Computed values

PBE0 gives Sn3PbSe4 in Pm-3m, No. 221 (remark: doubtful: it includes the strain energy of another functional's geometry) an energy of mixing from PbSe and SnSe in the Fm-3m structure of 19.17 meV/atom.

AM05 gives SnPb3Se4 in Pm-3m, No. 221 (remark: doubtful: the cell and its end members may not have kept one structure) an energy of mixing from PbSe and SnSe in the Fm-3m structure of 5.631 meV/atom.

AM05 predicts that SnPbSe2 in P4/mmm, No. 123 has an energy of mixing from PbSe and SnSe in the Fm-3m structure of 7.742 meV/atom.